DFT results

| crystal | space group | functional | mean atomic volume [Å³ per atom] |
|---|---|---|---|
| monoclinic PbHgIn2I4 | C2/m | r2SCAN+rVV10 | 37.2 |